Computed values

With r²SCAN, we obtain for NbPdZn2 [P4mm] a density of 9.15 g/cm^3, a signed distance to the hull of all other phases (positive above) of 57 meV/atom, a cohesive energy of the solid of 3.70 eV per atom and a total DOS at the Fermi energy of 0.38 per eV per atom. Calculations on CoAlBO4 [Pnma] with r2SCAN+U yield a density of 4.33 g/cm^3 and a signed distance to the hull of all other phases (positive above) of 22 meV/atom. Calculations on Zn$_2$PN$_3$ [P6$_3$mc] with r²SCAN yield a density of 5.39 g/cm^3, a signed distance to the hull of all other phases (positive above) of 51 meV/atom and a cohesive energy of the solid of 3.94 eV per atom. Calculations on LaY$_3$O$_6$ [Ia$\bar{3}$] (spin-paired calculation) with r2SCAN+rVV10 yield a density of 5.33 g/cm^3 and a cohesive energy of the solid of 7.28 eV per atom. Calculations on PrMn$_2$Si$_2$ [I4/mmm] with r²SCAN yield a density of 5.65 g/cm^3, a signed distance to the hull of all other phases (positive above) of -82 meV/atom and a total DOS at the Fermi energy of 0.61 per eV per atom. Experimentally, it has a density of 5.94 g/cm³ (ThCr2Si2 type, powder, 293 K, from lattice constants, neutron diffraction). With r²SCAN, we obtain for Li$_4$Cu$_5$O$_{10}$ [C2/m] a density of 4.59 g/cm^3 and a cohesive energy of the solid of 3.93 eV per atom. With r²SCAN, we obtain for Hf$_2$Ti$_3$Co$_8$In$_3$ [Pm$\bar{3}$m] a density of 9.46 g/cm^3, a signed distance to the hull of all other phases (positive above) of 37 meV/atom, a cohesive energy of the solid of 4.78 eV per atom and a total DOS at the Fermi energy of 0.30 per eV per atom. Calculations on Ti$_8$OsCu$_2$Te [P3m1] with HSE06+D3 yield a density of 7.71 g/cm^3 and a signed distance to the hull of all other phases (positive above) of 132 meV/atom. Calculations on WCu [P$\bar{1}$] with r²SCAN yield a density of 14.81 g/cm^3, a signed distance to the hull of all other phases (positive above) of 48 meV/atom, a cohesive energy of the solid of 5.88 eV per atom and a total DOS at the Fermi energy of 0.33 per eV per atom. Calculations on Bi$_4$Ni$_6$O$_{19}$ [I23] with r²SCAN yield a density of 8.00 g/cm^3, a cohesive energy of the solid of 4.12 eV per atom and a total DOS at the Fermi energy of 0.364 per eV per atom. With r2SCAN+rVV10, we obtain for Pr2Cd3Sb4 [I4/mmm] a density of 6.52 g/cm^3, a signed distance to the hull of all other phases (positive above) of 160 meV/atom and a total DOS at the Fermi energy of 0.26 per eV per atom. Calculations on HgSe [Pnma] with r2SCAN+rVV10 yield a density of 8.60 g/cm^3, a signed distance to the hull of all other phases (positive above) of 38 meV/atom and a cohesive energy of the solid of 1.94 eV per atom. In experiments on HgSe (F-43m), the density is 8.25 g/cm³ (300 K) and the cohesive energy is 1.82 eV per atom (298 K). With r²SCAN, we obtain for Sr$_{15}$Ti$_6$Tc$_4$O$_{35}$ [Immm] a density of 5.40 g/cm^3, a signed distance to the hull of all other phases (positive above) of 0 meV/atom and a cohesive energy of the solid of 6.05 eV per atom. With r2SCAN+U, we obtain for GaAlGeO$_5$ [P2/m] (spin-paired calculation) a density of 5.16 g/cm^3. With r²SCAN, we obtain for Cu$_2$ZnRuO$_4$ [C2/m] a density of 6.33 g/cm^3 and a cohesive energy of the solid of 4.36 eV per atom. With r²SCAN, we obtain for CuGa$_2$VN$_4$ [Pc] a density of 5.77 g/cm^3, a signed distance to the hull of all other phases (positive above) of 97 meV/atom and a cohesive energy of the solid of 4.75 eV per atom.